We ran DFT-r2SCAN on Ni3Ga (I4/mmm) and found that its elastic constant C13 is 192.5 GPa, its elastic constant C33 is 230.6 GPa, its elastic constant C44 is 129.2 GPa, its Poisson's ratio (Hill average) is 0.346, its longitudinal speed of sound in a polycrystal is 5.683 km/s and its transverse speed of sound in a polycrystal is 2.758 km/s.